{"formula": "Co", "sg": "Fm-3m", "case": "A step (close-packed, with a square microfacet) on the (111) surface, unreconstructed, one layer high, from the vicinal (335) surface with terraces 7.8 Å wide", "xc": "GGA-PBEsol", "remark": "the same calculation in r2SCAN+rVV10 missed its lab check", "E_step per period along the step [meV]": 528, "ledge energy per unit length [meV/Å]": 215.9}
{"formula": "ReF₆ + SiH₂I₂ → ReF₅I + SiH₂FI (gas-phase ligand exchange)", "xc": "r2SCAN-D4//ωB97X-D3(BJ)", "remark": "not checked against measurements; strong spin-orbit coupling is left out", "H(products) − H(reactants) at 298 K [kJ mol⁻¹]": -46.1}